Simulation summary

r2SCAN run on Pd2CuIn [No. 123] finished: density of states within about 0.2 eV of the Fermi energy = 0.229 states/eV per atom, average Fermi velocity = 6.474 10⁵ m/s, Voigt–Reuss–Hill shear modulus = 57.19 GPa, E_Hill = 152.7 GPa, single-crystal elastic constant C11 = 207.6 GPa, single-crystal elastic constant C12 = 118.7 GPa
HSE06 run on indium phosphate [No. 141] finished: computed Eg^dir = 5.171 eV, hole effective mass mh* harmonically averaged over directions = 2.752 m_e
AM05 run on CoRhAg2Te8 [C2/m] finished: density of states within about 0.4 eV of the Fermi energy = 0.456 states/eV per atom
r2SCAN run on MgCo2Al3 [P4/mmm], on the lattice of MgRu2Al3 finished: nearest-neighbor distance averaged over all atoms = 2.586 Å, mean distance between the cobalt site and the 8 closest atoms = 2.548 Å
WC run on LaLuCu2O2Se2 [No. 99] finished: electron band mass = 0.20 m_e
r2SCAN run on ZrHfNiSi3 [Amm2] finished: density of states within about 0.2 eV of the Fermi energy = 0.545 states/eV per atom
r2SCAN run on Ti4ZnInN2 [P-6m2] finished: ρ(300 K) = 79.7 μΩ cm
PET-OMat-S (machine-learned potential) run on TaNbPdNi [P4mm] finished: cell volume per atom = 15.7 Å3/atom
PET-OMat-S (machine-learned potential) run on Ga3In2Bi5 [I-4m2], +1.6% biaxial strain in the (100) plane finished: energy difference ΔE with respect to the unstrained lattice = 3.368 meV atom⁻¹, half-trace of the in-plane stress tensor (compression negative) = 0.911 GPa
MACE-MPA-0 (machine-learned potential) run on Ni2Al [No. 36], at p = 2.5 GPa (remark: without LO-TO splitting) finished: ω_max(Γ) = 356 cm-1
SevenNet-l3i5 (machine-learned potential) run on Zr2TiGa [No. 123] finished: lowest optical-branch frequency at the BZ center (negative for an imaginary mode) = 104.5 cm-1
HSE06+BSE run on TeCl3 [Cm], at 4 GPa finished: electron–hole binding energy of the lowest direct excitonic state = 0.791 eV, lowest bright exciton energy = 3.059 eV, n_BSE(589 nm) = 2.514
SevenNet-0 (machine-learned potential) run on Zr2FeGe [No. 11] (remark: without LO-TO splitting) finished: ω_max(Γ) = 258 cm-1
LDA run on rubidium tin bromide [No. 167] finished: highest zone-center phonon frequency of the computed cell = 162.7 cm-1
PBEsol run on Cs2AcLaSeS3 [Pm] (remark: without LO-TO splitting) finished: ω_max(Γ) = 232 cm-1
PBEsol run on MnAl2Te4 [No. 121], strained +1.12% in shear between [001] and [110] finished: computed electronic band gap = 0.61 eV
HSEsol run on ZrPtZn [No. 189] finished: lowest optical-branch frequency at the BZ center (negative for an imaginary mode) = 96.59 cm-1
vdW-DF2 run on Hf2SnSSe5 [No. 156] finished: cell volume per atom = 28.2 Å3/atom
HSE06 run on MnSeTe [No. 156] finished: density of states within about 0.2 eV of the Fermi energy = 0.300 states/eV per atom, spin polarisation near the Fermi level = 68.78 %, highest spin magnetic moment among all atomic sites = 3.938 μB
r2SCAN run on AgBa2ReO6 [No. 225] (remark: doubtful: two programs disagree under PBEsol) finished: electron band mass = 3.80 m_e
HSE06 run on AgCNS [Pnnm], +0.75% biaxial strain in the (001) plane finished: lowest optical-branch frequency at the BZ center (negative for an imaginary mode) = 17.67 cm-1
PBEsol run on GaAl3N4 [P-43m] finished: cell volume per atom = 10.7 Å3/atom
PBEsol run on ScInN2 [No. 160] finished: lowest optical-branch frequency at the BZ center (negative for an imaginary mode) = 66.73 cm-1
HSE06 run on TaZr2Mn [No. 71] finished: bulk modulus B = 141 GPa